Simulation summary

tetragonal RhNiSb (P4/nmm, no. 129) by LDA (VWN) -> N(E) within ~0.2 eV of EF 0.171 states/eV per atom
rhombohedral Ga4PSb3 (R3m, no. 160) by rSCAN -> N(E) within ~0.2 eV of EF 0.034 states/eV per atom
trigonal Zr3VIn2C2 (P3m1, no. 156) by LDA (VWN) -> N(E) within ~0.2 eV of EF 0.407 states/eV per atom
Mg3Rh2PtIn3 (P-62m) by HSE -> N(E) within ~0.2 eV of EF 0.344 states/eV per atom
ScTaIr2 (Cmmm) by rev-vdW-DF2 -> N(E) within ~0.2 eV of EF 0.748 states/eV per atom, avg. Fermi velocity vF 4.397 10⁵ m/s
orthorhombic YScAg4 (Cmmm, no. 65) by optB88-vdW -> N(E) within ~0.2 eV of EF 0.439 states/eV per atom
hexagonal W2GaC (P63/mmc, no. 194), 6 GPa by GGA-PBEsol -> N(E) within ~0.2 eV of EF 0.515 states/eV per atom
orthorhombic PdNO2Cl6 (Cmmm, no. 65), 1.5 GPa by HSE06+D3(BJ) -> N(E) within ~0.2 eV of EF 0.194 states/eV per atom, spin polarization around the Fermi energy -99.35 %, maximum spin magnetic moment on a single atom 0.172 μ_B